Relaxed structures from a DFT study of AlH(CH3) adsorbed on Al/Sc-terminated Al3Sc(111) precovered with 3.0 (Cp) per nm²

They can include metastable forms and reference structures, such as a clean host or a free molecule. Learned potentials proposed many of the starting structures, and made any amorphous part.

A slab (Al85C31H34Sc28), relaxed in rev-vdW-DF2 with the first 56 atoms held:
178
Lattice="15.3199 0 0 -7.66 13.2674 0 0 0 25" pbc="T T F"
Sc 0 0 6
Al 7.66 0 6
Al 2.736 0.948 6
Al 10.396 0.948 6
Sc 5.471 1.895 6
Al 13.131 1.895 6
Al 0.547 2.843 6
Al 8.207 2.843 6
Al 3.283 3.791 6
Sc 10.943 3.791 6
Al -1.641 4.738 6
Al 6.019 4.738 6
Sc 1.094 5.686 6
Al 8.754 5.686 6
Al -3.83 6.634 6
Al 3.83 6.634 6
Al -1.094 7.581 6
Sc 6.566 7.581 6
Al 1.641 8.529 6
Al 9.301 8.529 6
Sc -3.283 9.477 6
Al 4.377 9.477 6
Al -0.547 10.424 6
Al 7.113 10.424 6
Al -5.471 11.372 6
Sc 2.189 11.372 6
Al -2.736 12.32 6
Al 4.924 12.32 6
Al 6.019 0.316 8.364
Al 13.678 0.316 8.364
Al 1.094 1.264 8.364
Sc 8.754 1.264 8.364
Al 3.83 2.211 8.364
Al 11.49 2.211 8.364
Sc -1.094 3.159 8.364
Al 6.566 3.159 8.364
Al 1.641 4.107 8.364
Al 9.301 4.107 8.364
Sc 4.377 5.054 8.364
Al 12.037 5.054 8.364
Al -0.547 6.002 8.364
Al 7.113 6.002 8.364
Al 2.189 6.95 8.364
Sc 9.848 6.95 8.364
Al -2.736 7.897 8.364
Al 4.924 7.897 8.364
Sc 0 8.845 8.364
Al 7.66 8.845 8.364
Al -4.924 9.793 8.364
Al 2.736 9.793 8.364
Al -2.189 10.74 8.364
Sc 5.471 10.74 8.364
Al 0.547 11.688 8.364
Al 8.207 11.688 8.364
Sc -4.377 12.636 8.364
Al 3.283 12.636 8.364
Sc 12.024 0.633 10.715
Sc 2.181 2.531 10.682
Sc 7.674 4.436 10.673
Sc -2.187 6.321 10.717
Al -4.39 8.204 10.726
Sc 3.297 8.182 10.719
Al -1.618 9.156 10.733
Sc 8.766 10.119 10.72
Sc -1.096 11.996 10.722
Al -0.54 1.557 10.795
Al 7.089 1.606 10.792
Al 9.833 2.552 10.832
Al 4.941 3.456 10.784
Al 12.564 3.483 10.785
Al 0.023 4.436 10.788
Al 2.74 5.338 10.823
Al 10.412 5.358 10.799
Al 5.507 6.3 10.807
Al 0.553 7.257 10.811
Al 8.191 7.276 10.79
Al 6.019 9.153 10.817
Al 1.115 10.129 10.796
Al 3.803 11.053 10.792
Al -3.851 11.157 10.818
Al 6.576 12.018 10.806
Al 4.393 0.667 10.878
Al -6.018 12.984 10.872
Al 1.617 12.964 10.855
Al 13.143 1.976 13.033
Al 0.509 2.836 13.025
Al -1.574 4.685 13.039
Al 8.794 5.729 13.006
Al 3.91 6.512 13.033
Al -0.58 10.343 13.049
Al 7.546 0.177 13.093
Al 10.321 1.026 13.103
Al 3.427 3.663 13.113
Al 5.988 4.6 13.122
Al -3.862 6.726 13.091
Al -1.097 7.635 13.138
Al 9.364 8.493 13.081
Al 1.589 8.559 13.051
Sc -3.284 9.501 13.081
Al 4.372 9.525 13.1
Al 7.046 10.46 13.05
Al 4.878 12.242 13.054
Al 2.829 0.964 13.22
Al 8.124 2.833 13.166
Al -5.53 11.368 13.205
Al -2.64 12.427 13.303
Sc 10.968 3.862 13.64
Sc 1.13 5.698 13.561
Sc 6.582 7.583 13.574
Sc 2.113 11.403 13.609
Sc 15.237 0.015 13.671
Sc 5.502 1.923 14.472
H -3.246 9.405 15.083
Al -3.814 10.982 15.28
C 0.626 11.61 15.641
H -0.456 11.718 15.571
H 8.997 0.458 15.703
C 13.872 0.567 15.74
H 12.876 1 15.704
C 11.932 4.949 15.741
H 3.513 5.518 15.744
C 2.434 5.612 15.717
H -2.625 5.724 15.73
C 1.572 12.667 15.721
H 1.766 3.481 15.81
C 1.507 4.536 15.757
C 0.204 5.096 15.847
C 10.534 5.185 15.776
H 8.05 5.765 15.823
H 10.078 6.17 15.786
C 0.323 6.508 15.845
C 5.985 6.586 15.81
C 7.399 6.629 15.762
C 1.706 6.827 15.762
H 2.147 7.817 15.831
C 5.501 7.917 15.832
C 7.799 7.995 15.77
H 8.82 8.366 15.842
C 6.624 8.788 15.815
C 1.326 10.386 15.81
H 5.753 11.656 15.832
C 6.498 12.446 15.814
C -0.222 1.272 15.863
H -0.106 2.35 15.917
C 12.141 3.551 15.877
C 9.878 3.933 15.915
H 5.392 5.683 15.889
H 4.46 8.205 15.942
H 0.852 9.411 15.88
H 6.595 9.866 15.919
C 2.854 12.096 15.924
C 0.817 0.321 15.998
C 10.875 2.923 15.982
H 13.103 3.061 15.973
H 8.809 3.772 16.022
H -0.718 4.541 15.98
H -0.493 7.218 15.972
C 2.701 10.685 15.98
C 7.899 12.291 15.969
H 1.869 0.549 16.128
H 8.43 11.354 16.114
H 3.774 12.644 16.098
H 10.701 1.866 16.166
H 3.495 9.976 16.195
H 7.888 1.784 16.63
C 6.809 1.899 16.61
C 4.725 2.856 16.648
C 6.114 3.133 16.579
H 6.574 4.115 16.568
C 5.854 0.856 16.701
C 4.567 1.449 16.722
H 3.923 3.586 16.692
H 3.63 0.914 16.828
H -1.59 13.064 16.787
C -4.142 11.316 17.196
H -4.762 12.189 17.437
H -4.654 10.427 17.603
H -3.192 11.418 17.745

A slab (Al85C31H34Sc28), relaxed in rev-vdW-DF2 with the first 56 atoms held:
178
Lattice="15.3199 0 0 -7.66 13.2674 0 0 0 25" pbc="T T F"
Sc 0 0 6
Al 7.66 0 6
Al 2.736 0.948 6
Al 10.396 0.948 6
Sc 5.471 1.895 6
Al 13.131 1.895 6
Al 0.547 2.843 6
Al 8.207 2.843 6
Al 3.283 3.791 6
Sc 10.943 3.791 6
Al -1.641 4.738 6
Al 6.019 4.738 6
Sc 1.094 5.686 6
Al 8.754 5.686 6
Al -3.83 6.634 6
Al 3.83 6.634 6
Al -1.094 7.581 6
Sc 6.566 7.581 6
Al 1.641 8.529 6
Al 9.301 8.529 6
Sc -3.283 9.477 6
Al 4.377 9.477 6
Al -0.547 10.424 6
Al 7.113 10.424 6
Al -5.471 11.372 6
Sc 2.189 11.372 6
Al -2.736 12.32 6
Al 4.924 12.32 6
Al 6.019 0.316 8.364
Al 13.678 0.316 8.364
Al 1.094 1.264 8.364
Sc 8.754 1.264 8.364
Al 3.83 2.211 8.364
Al 11.49 2.211 8.364
Sc -1.094 3.159 8.364
Al 6.566 3.159 8.364
Al 1.641 4.107 8.364
Al 9.301 4.107 8.364
Sc 4.377 5.054 8.364
Al 12.037 5.054 8.364
Al -0.547 6.002 8.364
Al 7.113 6.002 8.364
Al 2.189 6.95 8.364
Sc 9.848 6.95 8.364
Al -2.736 7.897 8.364
Al 4.924 7.897 8.364
Sc 0 8.845 8.364
Al 7.66 8.845 8.364
Al -4.924 9.793 8.364
Al 2.736 9.793 8.364
Al -2.189 10.74 8.364
Sc 5.471 10.74 8.364
Al 0.547 11.688 8.364
Al 8.207 11.688 8.364
Sc -4.377 12.636 8.364
Al 3.283 12.636 8.364
Sc 12.022 0.634 10.714
Sc 2.179 2.53 10.68
Sc 7.67 4.438 10.672
Sc -2.189 6.322 10.719
Al -4.394 8.203 10.727
Sc 3.293 8.181 10.72
Al -1.619 9.16 10.734
Sc 8.764 10.122 10.722
Sc -1.095 12 10.723
Al -0.541 1.56 10.797
Al 7.088 1.611 10.793
Al 9.831 2.557 10.831
Al 4.935 3.456 10.784
Al 12.563 3.483 10.789
Al 0.022 4.437 10.786
Al 2.736 5.338 10.82
Al 10.41 5.358 10.799
Al 5.504 6.303 10.806
Al 0.551 7.261 10.814
Al 8.192 7.276 10.796
Al 6.014 9.151 10.815
Al 1.114 10.135 10.794
Al 3.802 11.053 10.794
Al -3.849 11.156 10.814
Al 6.572 12.017 10.807
Al 4.393 0.667 10.867
Al -6.018 12.984 10.864
Al 1.616 12.966 10.858
Al 13.149 1.968 13.035
Al 0.513 2.844 13.034
Al -1.568 4.685 13.034
Al 8.799 5.722 13.013
Al 3.904 6.512 13.029
Al 1.588 8.581 13.05
Al 7.038 10.446 13.046
Al 7.538 0.188 13.094
Al 10.319 1.035 13.1
Al 3.407 3.677 13.117
Al 5.978 4.601 13.109
Al -3.869 6.727 13.095
Al -1.104 7.641 13.129
Al 9.357 8.495 13.088
Sc -3.288 9.501 13.08
Al 4.361 9.527 13.109
Al -0.582 10.349 13.058
Al 4.874 12.244 13.054
Al 2.832 0.969 13.202
Al 8.127 2.844 13.178
Al -5.511 11.372 13.19
Al -2.642 12.435 13.299
Sc 15.248 0.003 13.644
Sc 10.979 3.861 13.649
Sc 1.124 5.717 13.557
Sc 6.574 7.578 13.577
Sc 2.104 11.423 13.628
Sc 5.48 1.942 14.461
H -3.255 9.399 15.083
Al -3.79 10.986 15.278
H -0.43 12 15.595
H 9.21 0.556 15.705
C 11.975 4.954 15.732
H -2.598 5.745 15.708
C 2.423 5.774 15.716
C 1.618 6.94 15.731
C 0.636 11.785 15.663
C 1.681 12.747 15.736
C 13.949 0.549 15.754
H 12.969 1.019 15.751
C 1.567 4.642 15.783
C 10.573 5.159 15.804
H 3.506 5.757 15.755
H 8.091 5.773 15.802
H 10.098 6.135 15.83
C 0.258 6.534 15.819
C 6 6.528 15.796
C 7.413 6.616 15.753
C 5.475 7.844 15.837
H 1.99 7.959 15.786
C 7.77 7.993 15.784
C 6.571 8.749 15.838
C 1.217 10.501 15.834
H 5.752 11.652 15.798
C 6.523 12.417 15.786
C -0.115 1.204 15.868
H 0.046 2.276 15.945
H 13.191 3.088 15.917
H 1.89 3.605 15.858
C 12.217 3.56 15.853
C 0.231 5.117 15.856
H 5.438 5.604 15.858
H -0.6 7.195 15.935
H 4.426 8.103 15.947
H 8.78 8.394 15.861
H 0.655 9.574 15.906
C 2.901 12.058 15.94
C 7.919 12.204 15.908
C 0.887 0.208 15.957
C 10.968 2.905 15.986
C 9.948 3.893 15.952
H -0.653 4.507 16.002
H 6.505 9.824 15.957
C 2.615 10.668 16
H 8.416 11.244 16.023
H 1.951 0.38 16.068
H 8.887 3.706 16.087
H 3.868 12.521 16.111
H 10.824 1.844 16.172
H 3.339 9.886 16.214
C 6.212 3.117 16.549
H 6.802 4.028 16.516
C 6.722 1.797 16.622
C 4.798 3.044 16.598
H 4.109 3.882 16.613
C 5.624 0.906 16.722
H 7.77 1.522 16.659
C 4.436 1.679 16.705
H 3.423 1.305 16.814
H -1.977 13.096 16.837
C -4.105 11.331 17.194
H -4.426 12.345 17.463
H -4.875 10.63 17.558
H -3.183 11.111 17.758

A slab (Al85C31H34Sc28), relaxed in rev-vdW-DF2 with the first 56 atoms held:
178
Lattice="15.3199 0 0 -7.66 13.2674 0 0 0 25" pbc="T T F"
Sc 0 0 6
Al 7.66 0 6
Al 2.736 0.948 6
Al 10.396 0.948 6
Sc 5.471 1.895 6
Al 13.131 1.895 6
Al 0.547 2.843 6
Al 8.207 2.843 6
Al 3.283 3.791 6
Sc 10.943 3.791 6
Al -1.641 4.738 6
Al 6.019 4.738 6
Sc 1.094 5.686 6
Al 8.754 5.686 6
Al -3.83 6.634 6
Al 3.83 6.634 6
Al -1.094 7.581 6
Sc 6.566 7.581 6
Al 1.641 8.529 6
Al 9.301 8.529 6
Sc -3.283 9.477 6
Al 4.377 9.477 6
Al -0.547 10.424 6
Al 7.113 10.424 6
Al -5.471 11.372 6
Sc 2.189 11.372 6
Al -2.736 12.32 6
Al 4.924 12.32 6
Al 6.019 0.316 8.364
Al 13.678 0.316 8.364
Al 1.094 1.264 8.364
Sc 8.754 1.264 8.364
Al 3.83 2.211 8.364
Al 11.49 2.211 8.364
Sc -1.094 3.159 8.364
Al 6.566 3.159 8.364
Al 1.641 4.107 8.364
Al 9.301 4.107 8.364
Sc 4.377 5.054 8.364
Al 12.037 5.054 8.364
Al -0.547 6.002 8.364
Al 7.113 6.002 8.364
Al 2.189 6.95 8.364
Sc 9.848 6.95 8.364
Al -2.736 7.897 8.364
Al 4.924 7.897 8.364
Sc 0 8.845 8.364
Al 7.66 8.845 8.364
Al -4.924 9.793 8.364
Al 2.736 9.793 8.364
Al -2.189 10.74 8.364
Sc 5.471 10.74 8.364
Al 0.547 11.688 8.364
Al 8.207 11.688 8.364
Sc -4.377 12.636 8.364
Al 3.283 12.636 8.364
Al 4.327 0.626 10.747
Sc 12.022 0.632 10.681
Al 7.128 1.574 10.733
Sc 2.201 2.54 10.689
Sc 7.663 4.421 10.724
Sc -2.165 6.298 10.717
Sc 3.3 8.236 10.714
Sc 8.756 10.095 10.678
Sc -1.122 12.012 10.733
Al -0.549 1.558 10.824
Al 9.867 2.556 10.788
Al 12.568 3.443 10.815
Al 4.899 3.562 10.81
Al 0.018 4.399 10.839
Al 2.718 5.394 10.815
Al 10.411 5.372 10.834
Al 5.478 6.345 10.831
Al 0.563 7.258 10.808
Al 8.185 7.283 10.785
Al -4.346 8.232 10.797
Al -1.657 9.177 10.785
Al 6.044 9.177 10.827
Al 1.116 10.127 10.792
Al 3.827 11.092 10.808
Al 6.584 12.037 10.764
Al 1.635 12.948 10.814
Al -6.05 12.963 10.825
Al -3.862 11.061 10.857
Al 10.352 1.009 13.019
Al 8.754 5.805 13.036
Al -1.069 7.67 13.031
Al 9.381 8.518 13.045
Al 4.432 9.591 13.041
Al -0.469 10.378 13.034
Al 7.64 0.064 13.126
Sc 5.451 1.916 13.087
Al 0.515 2.705 13.112
Al 8.176 2.76 13.067
Al 3.23 3.777 13.146
Al -1.681 4.611 13.057
Al 3.837 6.587 13.112
Al -3.845 6.7 13.098
Al 1.612 8.555 13.081
Al 7.138 10.63 13.075
Al -5.575 11.48 13.149
Al -2.829 12.437 13.1
Al 5.083 12.378 13.099
Al 2.669 0.929 13.216
Al 13.184 1.854 13.209
Al 6.077 4.78 13.204
Sc 1.021 5.684 13.598
Sc 6.575 7.671 13.638
Sc -3.244 9.571 13.637
Sc 2.215 11.434 13.597
Sc 10.87 3.837 13.653
Sc 0.01 0.036 14.389
H 5.472 1.822 15.101
Al 4.927 3.407 15.254
H -0.853 4.019 15.646
H 8.352 4.534 15.632
H 7.93 9.832 15.629
C 9.403 4.26 15.695
C -0.089 4.791 15.678
C -0.314 6.195 15.693
H -1.289 6.675 15.687
C 5.899 8.903 15.735
C 7.319 8.934 15.688
H 5.247 9.767 15.725
C -2.249 10.69 15.702
H -1.504 11.482 15.666
C 2.651 12.722 15.732
H 10.658 0.481 15.753
C 9.899 2.936 15.823
C 1.302 4.564 15.832
C 10.504 5.149 15.806
H 10.45 6.232 15.817
C -2.003 9.298 15.843
C -3.653 10.894 15.77
C 3.491 11.582 15.774
H 4.575 11.618 15.812
H -4.142 11.864 15.773
C 1.301 12.28 15.817
H 9.278 2.045 15.865
H 1.785 3.594 15.926
C 0.944 6.834 15.869
C 5.495 7.56 15.928
C 7.788 7.607 15.869
H -1.03 8.824 15.908
C -4.273 9.628 15.94
C 2.666 10.428 15.869
C 1.316 10.865 15.905
H 0.425 12.92 15.912
C 11.306 3.009 15.997
C 11.677 4.38 15.989
C 1.936 5.828 15.952
C 6.663 6.758 16.011
H 8.826 7.31 15.965
H 1.112 7.902 15.987
C -3.25 8.643 15.989
H 3.006 9.402 15.99
H 2.992 5.98 16.138
H 4.473 7.223 16.063
H -5.333 9.447 16.096
H 0.45 10.231 16.057
H 11.982 2.178 16.171
H -2.653 4.777 16.184
H 6.686 5.696 16.23
H -3.388 7.585 16.191
C 1.167 0.533 16.535
H 2.167 0.964 16.523
C 14.201 0.315 16.599
C -0.056 1.254 16.557
H -0.158 2.333 16.589
H -6.09 11.601 16.613
C 7.105 12.284 16.604
C -6.804 12.417 16.565
H 13.141 0.542 16.665
H 6.561 11.348 16.692
C 4.723 3.933 17.144
H 4.609 5.009 17.331
H 3.852 3.425 17.59
H 5.614 3.593 17.699

A slab (Al84C30H30Sc28), relaxed in rev-vdW-DF2 with the first 56 atoms held:
172
Lattice="15.3199 0 0 -7.66 13.2674 0 0 0 25" pbc="T T F"
Sc 0 0 6
Al 7.66 0 6
Al 2.736 0.948 6
Al 10.396 0.948 6
Sc 5.471 1.895 6
Al 13.131 1.895 6
Al 0.547 2.843 6
Al 8.207 2.843 6
Al 3.283 3.791 6
Sc 10.943 3.791 6
Al -1.641 4.738 6
Al 6.019 4.738 6
Sc 1.094 5.686 6
Al 8.754 5.686 6
Al -3.83 6.634 6
Al 3.83 6.634 6
Al -1.094 7.581 6
Sc 6.566 7.581 6
Al 1.641 8.529 6
Al 9.301 8.529 6
Sc -3.283 9.477 6
Al 4.377 9.477 6
Al -0.547 10.424 6
Al 7.113 10.424 6
Al -5.471 11.372 6
Sc 2.189 11.372 6
Al -2.736 12.32 6
Al 4.924 12.32 6
Al 6.019 0.316 8.364
Al 13.678 0.316 8.364
Al 1.094 1.264 8.364
Sc 8.754 1.264 8.364
Al 3.83 2.211 8.364
Al 11.49 2.211 8.364
Sc -1.094 3.159 8.364
Al 6.566 3.159 8.364
Al 1.641 4.107 8.364
Al 9.301 4.107 8.364
Sc 4.377 5.054 8.364
Al 12.037 5.054 8.364
Al -0.547 6.002 8.364
Al 7.113 6.002 8.364
Al 2.189 6.95 8.364
Sc 9.848 6.95 8.364
Al -2.736 7.897 8.364
Al 4.924 7.897 8.364
Sc 0 8.845 8.364
Al 7.66 8.845 8.364
Al -4.924 9.793 8.364
Al 2.736 9.793 8.364
Al -2.189 10.74 8.364
Sc 5.471 10.74 8.364
Al 0.547 11.688 8.364
Al 8.207 11.688 8.364
Sc -4.377 12.636 8.364
Al 3.283 12.636 8.364
Sc 12.011 0.632 10.712
Sc 2.179 2.53 10.672
Sc 7.673 4.447 10.685
Sc -2.188 6.317 10.722
Sc 3.286 8.185 10.721
Sc 8.764 10.134 10.732
Sc -1.089 11.996 10.703
Al -0.538 1.551 10.791
Al 7.091 1.611 10.801
Al 9.83 2.564 10.823
Al 4.937 3.448 10.771
Al 12.576 3.472 10.814
Al 0.024 4.431 10.79
Al 2.734 5.341 10.816
Al 10.417 5.357 10.795
Al 5.506 6.306 10.803
Al 0.549 7.256 10.814
Al 8.205 7.286 10.817
Al -4.402 8.197 10.752
Al 6.013 9.137 10.794
Al -1.599 9.152 10.751
Al 1.106 10.129 10.799
Al -3.823 11.121 10.761
Al 3.805 11.052 10.805
Al 6.569 12.013 10.813
Al 1.611 12.96 10.846
Al 4.403 0.653 10.855
Al -6.005 12.977 10.854
Al -1.554 4.682 13.027
Al 8.832 5.72 13.027
Al 3.904 6.52 13.021
Sc -3.272 9.499 13.045
Al 7.017 10.386 13.031
Al 7.517 0.157 13.092
Al 10.297 1.032 13.07
Al 13.195 1.903 13.065
Al 0.511 2.808 13.055
Al 3.402 3.689 13.09
Al 5.972 4.588 13.094
Al -3.859 6.738 13.133
Al 1.575 8.582 13.054
Al 4.379 9.512 13.106
Al -0.601 10.369 13.111
Al -5.341 11.394 13.136
Al 4.91 12.258 13.059
Al 2.844 0.978 13.157
Al 8.128 2.836 13.191
Al -1.115 7.643 13.166
Al 9.374 8.541 13.157
Al -2.721 12.359 13.292
Sc 11.005 3.831 13.63
Sc 1.131 5.699 13.555
Sc 6.583 7.543 13.599
Sc 2.128 11.429 13.592
Sc 7.666 13.199 13.617
Sc 5.442 1.899 14.369
H 9.252 0.578 15.683
C 12.054 4.851 15.718
H -2.529 5.651 15.699
C 2.477 5.742 15.688
H 3.56 5.743 15.711
C 7.449 6.502 15.735
C 1.647 6.891 15.738
H 8.434 10.786 15.695
C 0.748 11.777 15.685
C 8.074 11.813 15.71
H -0.326 11.953 15.673
C 1.763 12.773 15.701
H 13.3 2.995 15.788
C 12.317 3.457 15.78
H 1.995 3.564 15.804
C 1.646 4.592 15.752
C 10.652 5.034 15.844
H 5.525 5.396 15.785
H 8.161 5.683 15.756
C 6.042 6.35 15.761
C 0.299 6.453 15.846
H 2 7.916 15.801
C 7.745 7.89 15.836
C 1.378 10.515 15.845
H 5.846 11.59 15.796
C 6.719 12.236 15.778
C -6.424 12.966 15.82
C 14.365 0.378 15.917
C 0.392 0.832 15.943
C 11.081 2.78 15.928
C 0.302 5.035 15.861
H 10.163 6.001 15.916
C 5.459 7.641 15.862
H 8.738 8.326 15.938
C 6.514 8.589 15.917
C 2.776 10.726 15.946
C 3.015 12.125 15.857
H -5.339 12.95 15.868
C 10.048 3.756 15.966
H -0.561 4.398 16.014
H -0.57 7.095 15.984
H 4.401 7.859 15.979
H 0.847 9.573 15.953
H 3.974 12.621 15.976
H 13.478 0.985 16.068
H 10.96 1.712 16.079
H 0.711 1.858 16.105
H 8.993 3.551 16.125
H 6.397 9.654 16.079
H 3.531 9.965 16.131
C 5.222 0.704 16.541
H 3.117 1.469 16.531
C 4.183 1.669 16.516
C 4.778 2.955 16.541
C 6.46 1.398 16.582
C 6.184 2.789 16.582
H 4.237 3.895 16.591
H -2.569 12.891 16.556
H 7.442 0.943 16.655
H 6.914 3.591 16.652
